{"compound": "near-interfacial V_O in an amorphous HfO2/InGaZnO4 bilayer, both layers amorphous", "system": "distance to interface 1 = 6.3 Å, in a-InGaZnO4, neighbors 2 × Ga, 1 × In, E_F − E_VBM(a-InGaZnO4) = 0, μ from the O2 molecule", "method": "HISS", "remark": "one site in one model; not converged with the cell's size; not checked against measurements", "defect formation energy in charge state +1 [eV]": 1.76}
{"compound": "the reaction AlH3(N(CH3)3)* → AlH2(N(CH3)3)* + H* on Rh(111)", "method": "harmonic transition-state theory on RPBE//rev-vdW-DF2", "remark": "it probably has a faster way to split", "log10 of the reverse rate constant in s⁻¹ at 300 °C, per site at unit coverages": 12.3, "log10 of the fraction of gas-phase collisions with the surface that lead to reaction at 300 °C": 0.0}
{"compound": "WF6(ads) on clean Al(111)", "system": "associative (non-dissociative) adsorption at 0.91 nm⁻²", "method": "rev-vdW-DF2", "remark": "the same calculation in r2SCAN+rVV10 missed its lab check; partly dissociated, with a bond stretched by over 18%; at best metastable, as a reacted form is lower in r2SCAN+rVV10", "adsorption energy, negative when adsorption is favourable [eV]": -1.20}
{"compound": "the fourth transition state in the aqueous cleavage of the Si-O bond of Si(OSiH3)2F-OSiH3 (a cluster model of SiO2) by F⁻ with NH4⁺", "system": "3 further explicit waters, etchant at 1 mol/L, its parts already together, associative path; at this point: Si-O breaks", "method": "B3LYP-D4/C-PCM", "d(Si–O) for the bond to the leaving group [Å]": 2.418, "magnitude of the imaginary vibrational frequency [cm^-1]": 51}
{"compound": "aqueous oxidation of the Ge-Ge bond of GeH2(GeH3)-GeH3 (a cluster model of germanium) by H2O2 with H3O⁺", "system": "1 mol dm⁻³ preassociated etchant, 3 further water molecules treated explicitly, oxidation in one elementary step", "method": "r2SCAN-D4/SMD//B3LYP-D4", "remark": "this method missed its lab check; ωB97M-V's barriers for Ge and SiGe are far above those from measured etch rates", "ΔG‡ at 25 °C (maximum rise in G from the reactants or any prior minimum) [kJ/mol]": 91.7, "log10 of the reaction rate per bond in 1/s from the Eyring equation at 25 °C with the preassociated etchant complex at 1 M": -3.3}
{"compound": "Ni5Al3", "space_group": "Cmmm, No. 65", "system": "Al-on-Ni antisite defect, special position of multiplicity 4 and point symmetry ..2/m, b axis longer than a", "method": "r2SCAN + dilute-defect thermodynamics with r2SCAN vibrations", "remark": "not checked against measurements", "lg c_d at thermal equilibrium, 400 °C, stoichiometric material, c_d per lattice site": -10.6, "lg c_d at thermal equilibrium, 400 °C, +0.2 at.% Al off stoichiometry, c_d per lattice site": -9.4, "lg c_d at thermal equilibrium, 400 °C, +0.2 at.% Ni off stoichiometry, c_d per lattice site": -11.8}
{"compound": "LaScO3 perovskite", "system": "fully relaxed Pnma, axes a_pc ≤ b_pc ≤ c_pc, single-domain response at 0 K and constant strain", "method": "PBEsol", "static dielectric constant ε_0 in the a direction": 32.5, "static relative permittivity along the b axis": 31.0, "static dielectric constant along c": 31.0}
{"compound": "the aqueous equilibrium C6H5O2⁻ ⇌ C6H4O2²⁻ + H⁺", "system": "ligand, in any protonation state: catecholate", "method": "LC-ωPBE-D3(BJ)/SMD//B3LYP-D4 with no outer waters and a literature proton hydration energy", "remark": "the same calculation in ωB97M-V/SMD missed its lab check; the method's mean absolute error on like measurements is 3.8 log units", "negative base-10 logarithm of the acid dissociation constant at 25 °C": 24.5}
{"compound": "an isolated pair of neutral Rb and Nb atoms", "system": "lowest electronic state found, spin-unrestricted", "method": "scalar-relativistic r2SCAN", "net number of unpaired electrons at 1.3 Å": 4, "net number of unpaired electrons at 1.4 Å": 4, "net number of unpaired electrons at 1.5 Å": 4, "net number of unpaired electrons at 1.6 Å": 4, "net number of unpaired electrons at 1.8 Å": 4, "net number of unpaired electrons at 2 Å": 4}
{"compound": "clean W(110)", "system": "(cyclopentadienyl)tris(dimethylamido)hafnium adsorbed on a full inhibitor layer of butylphosphonic acid (bound by BuPO3H2 → PC4H10O3* + ½ H2; 5.4 per nm²), surface cell area 1.48 nm², p = 10 Pa", "method": "transition-state theory on r2SCAN+rVV10", "remark": "not checked against measurements; with estimated vibrations", "log10 of the equilibrium fractional coverage of the molecular (non-dissociated) precursor state at 250 °C, ignoring its reactions": -9.5}
{"compound": "N(CH3)3* dissociation to CH3N(CH2)CH3* + H* at the (110) surface of molybdenum", "method": "rev-vdW-DF2", "remark": "this method missed its lab check", "energy barrier for the surface reaction from the adsorbed initial state [eV]": 0.59, "saddle-point energy with respect to the gaseous reactant [eV]": -0.59}
{"compound": "the gas-phase dissociation IrO2I2⁺ (rearranged) → IrOI2⁺ + O", "method": "ωB97M-V//ωB97X-D3(BJ)", "remark": "not checked against measurements; a ground state's spin is unsure", "0 K dissociation energy [eV]": 3.58}
{"compound": "gas-phase dissociative ionization e⁻ + (CF3)2C=CH2 → CF3CCH2 + CF3⁺ + 2 e⁻", "system": "parent molecule: hexafluoroisobutene", "method": "B2GP-PLYP-D3(BJ)//ωB97X-D3(BJ)", "remark": "this method's mean absolute error is over its lab check's limit", "thermochemical threshold at 0 K [eV]": 13.53}
{"compound": "amorphous In-Ga-Zn oxide (In:Ga:Zn = 4:1:1)", "system": "Zn atom (bonded to 4 O; 2.82 Å from the defect) at an O vacancy (charge +2; the missing O was bonded to 3 In and 1 Ga; nearest metals Ga at 2.1 Å, In at 2.5 Å, In at 2.5 Å, In at 2.6 Å and Zn at 2.8 Å)", "method": "LAK on r2SCAN geometries", "remark": "such values missed their lab check; a learned potential made the glass", "⁶⁷Zn quadrupole coupling C_Q (eQV_zz/h) [MHz]": 29.3}
{"compound": "otherwise H-passivated 4H-SiC(0001)", "system": "reaction BH2* → BH* + H* (decomposition of an adsorbed fragment; the group's H moves to a surface Si atom that is two bonds from its site) at two neighbouring top atoms (Si-BH2 and bare Si), surface cell area 0.98 nm²", "method": "HSE06-D3(BJ)//r2SCAN+rVV10", "remark": "not checked against measurements", "ΔE_rxn [eV]": 0.42}
{"compound": "MgCp2 adsorbed on hydroxylated monoclinic ZrO2(-111), with 4.5 bridging OH per nm²", "system": "coverage 0.75 per nm², intact", "method": "r2SCAN+rVV10", "remark": "not checked against measurements; partly dissociated, with a bond stretched by over 18%; a bond of the surface opens", "adsorption energy, negative when adsorption is favourable [eV]": -1.67}
{"compound": "ruthenium interstitial in amorphous HfSiO4", "system": "charge state -1, ground-state site in each structural model, averaged over models", "method": "r²SCAN", "remark": "this method missed its lab check; a learned potential made the glass", "separation of the ruthenium atom from its closest neighbor [Å]": 2.05}
{"compound": "amorphous Ta2O5 with 4.7 OH per nm²", "system": "H2O adsorbed on a full inhibitor layer of acetic acid (bound by AcOH + OH* → C2H3O2* + H2O; 3.9 per nm²), 1.27 nm² cell", "method": "rev-vdW-DF2//r2SCAN+rVV10", "remark": "r2SCAN+rVV10 missed its lab check on layers' densities and losses; includes a rearrangement of the surface; one patch of a glass that a learned potential made; the reference surface relaxed to a lower form; the slab has a lower form", "energy of molecular adsorption, with negative values meaning bound [eV]": -1.01}
{"compound": "amorphous ternary oxide containing indium and zinc in a mole ratio of 2 to 1", "system": "Zn atom (neighbours O at 2.01, 2.03, 2.12 and 2.25 Å; H at 1.71 Å; nearest metal Zn at 2.88 Å; 1.71 Å from the defect) at an O vacancy holding two H (charge 0; as two H on metals; the missing O was bonded to 2 In and 2 Zn; nearest metals In at 2.1 Å, Zn at 2.2 Å, Zn at 2.3 Å, In at 2.3 Å and Zn at 3.3 Å)", "method": "r²SCAN", "remark": "such values missed their lab check; a learned potential made the glass", "⁶⁷Zn quadrupole coupling C_Q (eQV_zz/h) [MHz]": -20.5, "asymmetry η_Q of the quadrupole coupling tensor": 0.26}
{"compound": "the transition state of the gas-phase silylation Al(CH3)2Cl + SiH2Cl2 → Al(SiHCl2)(CH3)Cl + CH4", "system": "singlet path", "method": "ωB97X-D3(BJ)", "H-C distance (forming bond) [Å]": 1.51, "Mayer bond order of the forming H-C bond": 0.30}
{"compound": "C", "space_group": "Fd-3m", "system": "vacancy of C next to a vacancy of C, charge +1, spin 1/2, about Cs symmetry, nucleus: C with 4 C at 1.54 to 1.57 Å, 2.44 Å from the atom with the most spin, mean of 2 alike", "method": "PBEsol on HSE06 geometries", "remark": "may be spin-contaminated", "isotropic HFCC for ¹³C [MHz]": 12.0, "axial component b of the carbon-13 hyperfine tensor (A∥ = a + 2b) [MHz]": 1.69, "Voronoi spin population of the atom [electrons]": 0.013}
{"compound": "β-Si3N4(0001) surface terminated with 6.0 NH2 and 6.0 NH per nm²", "system": "gain peak (mostly the antisymmetric N-H stretch of hydrogen-bonded NH2 bonded to Si) in the infrared difference spectrum (after less before, reacting groups only, field normal to the surface, 20 cm-1 line width) of the step Mo(CO)6 → Mo(CO)5* + CO, 1.5 nm² supercell", "method": "r2SCAN+rVV10", "remark": "not checked against measurements; the product may have lower forms", "IR intensity increase ΔI per cell, as one line of the same peak height [km/mol]": 20}
{"compound": "Ge (germanium)", "system": "substitutional N, spin-polarized, total moment 0 μB at charge state +1 and 1 μB at charge state 0", "method": "HISS", "remark": "such barriers missed their lab check, and real ones can be far lower", "ΔE_b for e⁻ capture (Marcus), initial charge state +1 [eV]": 1.75, "E_b,p (classical, CC diagram, q = 0 before capture) [eV]": 1.75, "activation barrier for capture of a hole at charge 0, Marcus model [eV]": 1.99}
{"compound": "TiNiSi-type LaPtSn", "space_group": "Pnma", "system": "r2SCAN structure, axes b < a < c", "method": "PBEsol", "ρλ along the a axis at constant λ [×10⁻¹⁶ Ω m²]": 24.2, "(ρ₀λ)_b, constant mean free path [×10⁻¹⁶ Ω m²]": 13.4, "(ρ₀λ)_c, constant mean free path [×10⁻¹⁶ Ω m²]": 27.8, "ratio λ/⟨σ⟩ of mean free path to direction-averaged conductivity (constant λ) [×10⁻¹⁶ Ω m²]": 19.7}